## In3AsN2 [Cmc21]
hybrid DFT (HSE06) results
theoretical bandgap energy: 0.59 eV